1. rock-salt MgO, N_O-B_Mg pair, charge -1, spin 1/2, about Cs symmetry, nucleus: O with 6 Mg at 2.02 to 2.12 Å, 4.02 Å from the atom with the most spin: r2SCAN on HSE06 geometries (remark: this charge is never the stable one) electric quadrupole interaction constant eQV_zz/h of O-17 0.38 MHz, local spin population from Voronoi analysis 0.004 electrons
2. α-Al2O3 in R-3c, Ir_Al defect, charge +3, spin 3/2, about C3 symmetry, nucleus: Al with 6 O at 1.78 to 2.15 Å, 2.79 Å from the atom with the most spin: DD-PBE0 on HSE06 geometries (remark: the isotropic part lacks core polarization) ²⁷Al Fermi contact coupling A_iso -1.71 MHz, axial part b of the aluminum-27 hyperfine interaction (A∥ = A_iso + 2b) 0.70 MHz
3. gas-phase dissociation AlMe2(NEt2) → AlMe2 + NEt2: CCSD(T)//ωB97X-D3(BJ) (remark: not checked against measurements) BDE at 0 K 4.12 eV
4. HfSiO4 in I41/amd, Cu on Hf's site, net spin 1 μB at charge -2 and 0 μB at charge -3: DD-r2SCAN (remark: such barriers missed their lab check, and real ones can be far lower) ΔE_b for electron capture, q = -2 (classical, from potential energy curves along the configuration coordinate) 0.37 eV, Marcus electron-capture barrier, q = -2 0.34 eV